{"compound": "AlN(10-10), with one NH2 on each top Al and one H on each top N, after adsorbing 6.5 HCl per nm²", "system": "surface unit cell of 0.93 nm²", "method": "r2SCAN+rVV10", "number of broken back bonds per cell": 0.0}
{"compound": "Mg-substituted ZnO in the rocksalt structure (Mg cation-site fraction 8.33%)", "system": "stress-free, Zn44Mg4O48 SQS supercell, one configuration", "method": "HSE06 on r2SCAN+rVV10 geometries", "remark": "this method missed its lab check", "calculated energy gap (counting any defect levels) [eV]": 3.01}
{"compound": "tetragonal MgF2", "system": "Ga dopant on a Mg site", "method": "r2SCAN", "Q_Bader(Ga), q = +1 [e]": 2.22, "Q_Bader(Ga), q = -1 [e]": 0.94}
{"compound": "the reactant complex of the gas-phase reaction HfCpCl3 + HOSiH2OSiH2OH → Hf(OSiH2OSiH2OH)CpCl2 + HCl", "system": "singlet; path: proton relay through the neighboring OH; second reactant: a molecular model of a pair of neighbouring silanols; surface modeled: silica", "method": "PBE0-D3(BJ)//ωB97X-D3(BJ)", "remark": "not checked against measurements", "enthalpy relative to the separated reactants at 298 K [kJ mol⁻¹]": -82.3}